Calculated properties

Zr5Ti7O24 (Pc), interstitial H, in the growth that favours it most by r²SCAN with HSE06 band edges (remark: further charges may be stable) -> E_form at the VBM (q = +1) -2.10 eV, E_form at the VBM (q = -1) 5.95 eV
rhombohedral Cs2LiAl3F12 (R-3m), H_i defect, in the growth environment that most promotes this defect by r²SCAN with HSE06 band edges -> E_form at the VBM (q = +1) -3.58 eV, E_form at the VBM (q = 0) 3.65 eV, E_form at the VBM (q = -1) 9.80 eV
monoclinic Mg3ZrTi2N6 (C2/m), V_Ti defect, in the growth environment that most promotes this defect by r²SCAN with HSE06 band edges (remark: further charges may be stable; By its imaginary polar vibration the perfect crystal would distort at 0 K, and these numbers are for the undistorted form) -> E_form at the VBM (q = +2) 4.79 eV, E_form at the VBM (q = +1) 5.93 eV, E_form at the VBM (q = -4) 8.71 eV
MgHgCd2S4 (I-42m), Hg on Cd's site, in the growth that favours it most by r²SCAN+rVV10 with HSE06 band edges -> E_form at the VBM (q = +2) 0.27 eV, E_form at the VBM (q = +1) 0.46 eV, E_form at the VBM (q = 0) 0.10 eV
cubic Ru2HfSi (Fm-3m), B_Si defect, in the growth environment that most promotes this defect by r²SCAN with HSE06 band edges -> E_form at the VBM (q = 0) 2.52 eV, E_form at the VBM (q = -1) 2.52 eV
InO (I4/mmm), N on O's site, in the growth that favours it most by r²SCAN with HSE06 band edges (remark: further charges may be stable) -> E_form at the VBM (q = +3) 3.40 eV, E_form at the VBM (q = +2) 2.92 eV, E_form at the VBM (q = +1) 3.60 eV, E_form at the VBM (q = 0) 2.74 eV, E_form at the VBM (q = -1) 3.21 eV
quartz-type boron arsenate (P3_121), Si_As defect, in the growth environment that most promotes this defect by r²SCAN with HSE06 band edges (remark: further charges may be stable) -> E_form at the VBM (q = 0) 1.77 eV, E_form at the VBM (q = -1) 3.92 eV
YBiO3 (Pnma), O vacancy, site 8d at 0.18 0.57 0.66, in the growth that favours it most by r²SCAN with HSE06 band edges (remark: further charges may be stable) -> E_form at the VBM (q = +2) -1.53 eV, E_form at the VBM (q = +1) 0.57 eV, E_form at the VBM (q = 0) 2.49 eV
rhombohedral Y6WO12 (R-3), Y_i defect, in the growth environment that most promotes this defect by r²SCAN with HSE06 band edges (remark: further charges may be stable) -> E_form at the VBM (q = +3) -5.19 eV, E_form at the VBM (q = +2) -2.30 eV, E_form at the VBM (q = +1) 1.38 eV
monoclinic BaGa2Ge2O8 (P2_1/c), Ge_Ga defect, Wyckoff 4e, fractional coordinates (0.07, 0.69, 0.06), defect formation energy minimized over allowed chemical potentials by r²SCAN with HSE06 band edges -> E_form at the VBM (q = +1) -3.41 eV, E_form at the VBM (q = -1) 5.71 eV
K3Na2SnP3 (Cmce), K on Na's site, site 8d at 0.24 0 0, in the growth that favours it most by r²SCAN+rVV10 with HSE06 band edges -> E_form at the VBM (q = +1) 0.36 eV, E_form at the VBM (q = 0) 0.56 eV
trigonal CsK2Ho(PO4)2 (P-3m1), N_O defect, Wyckoff position 6i (0.18, 0.82, 0.66), at the chemical potential limit that most favours the defect by r²SCAN with HSE06 band edges -> E_form at the VBM (q = +1) 0.87 eV, E_form at the VBM (q = 0) 2.05 eV, E_form at the VBM (q = -1) 4.77 eV
Mg2HgS3 (Fdd2), interstitial H, in the growth that favours it most by r²SCAN with HSE06 band edges -> E_form at the VBM (q = +1) -0.38 eV, E_form at the VBM (q = -1) 4.27 eV
α-quartz silicon dioxide (P3_221), Na_i defect, in the growth environment that most promotes this defect by r²SCAN with HSE06 band edges (remark: further charges may be stable) -> E_form at the VBM (q = +1) -4.01 eV, E_form at the VBM (q = 0) 2.30 eV
tetragonal CsNaTe (P4/nmm), Fe_Na defect, in the growth environment that most promotes this defect by r²SCAN+rVV10 with HSE06 band edges -> E_form at the VBM (q = +2) -0.61 eV, E_form at the VBM (q = +1) -0.20 eV, E_form at the VBM (q = 0) 1.72 eV
Cu2CdSnTe3S (Cm), Cd vacancy, in the growth that favours it most by r²SCAN+rVV10 with HSE06 band edges -> E_form at the VBM (q = 0) 1.47 eV, E_form at the VBM (q = -1) 1.50 eV, E_form at the VBM (q = -2) 1.64 eV